{"compound": "stannite Cu2CdGeSe4", "space_group": "I-42m", "method": "DFT-r2SCAN", "zz component of the Cu electric-field-gradient tensor in its principal axis system [×10²¹ V/m²]": -0.64, "η of the EFG at Cu": 0.00, "Cu quadrupolar coupling constant CQ (absolute value) [MHz]": 3.39, "highest Cu NQR frequency [MHz]": 1.69, "zz component of the Cd electric-field-gradient tensor in its principal axis system [×10²¹ V/m²]": 4.14, "η of the EFG at Cd": 0.00}
{"compound": "ScMo2Mn9", "space_group": "C2, no. 5", "method": "DFT-r2SCAN", "average Bader volume per Sc atom [Å3]": 11.6, "average Bader volume per Mo atom [Å3]": 18.2, "average Bader volume per Mn atom [Å3]": 14.3}
{"compound": "Ti2MnFe", "space_group": "P4/mmm, no. 123", "method": "DFT-r2SCAN", "R(450 nm) [%]": 54, "R(550 nm) [%]": 53, "R(633 nm) [%]": 51, "R(650 nm) [%]": 51}
{"compound": "Yb5Si3O12S", "space_group": "P63/m, no. 176", "method": "DFT-r2SCAN", "magnetic polarization J [T]": 0.17, "spin polarization P at the Fermi energy [%]": -95}
{"compound": "Hf2Co", "space_group": "Pnma, no. 62", "method": "DFT-r2SCAN", "plasma frequency [eV]": 3.05, "root mean square (RMS) electron velocity on the Fermi surface [×10⁵ m/s]": 2.95, "ρλ [×10⁻¹⁶ Ω m²]": 17.5, "lowest plasma frequency ωp [eV]": 2.50, "maximum Drude plasma frequency [eV]": 3.37, "resistivity scaling figure of merit ρλ for the best axis [×10⁻¹⁶ Ω m²]": 15.0}
{"compound": "Nb2PtAu", "space_group": "Cmmm, no. 65", "method": "DFT-r2SCAN", "plasma frequency [eV]": 5.92, "root mean square (RMS) electron velocity on the Fermi surface [×10⁵ m/s]": 6.35, "ρλ [×10⁻¹⁶ Ω m²]": 9.49, "lowest plasma frequency ωp [eV]": 5.47, "maximum Drude plasma frequency [eV]": 6.15, "resistivity scaling figure of merit ρλ for the best axis [×10⁻¹⁶ Ω m²]": 8.32}
{"compound": "IrSn2", "space_group": "Fm-3m, no. 225", "method": "DFT-r2SCAN", "average Bader volume per Ir atom [Å3]": 24.4, "average Bader volume per Sn atom [Å3]": 20.1}
{"compound": "LaPd2In", "space_group": "P63/mmc, no. 194", "method": "DFT-r2SCAN", "lanthanum 5d density of states at the Fermi energy per eV per lanthanum atom": 0.58, "lanthanum 4f density of states at the Fermi energy per eV per lanthanum atom": 0.072, "palladium 4d density of states at the Fermi energy per eV per palladium atom": 0.16, "indium 5s density of states at the Fermi energy per eV per indium atom": 0.042, "indium 5p density of states at the Fermi energy per eV per indium atom": 0.66}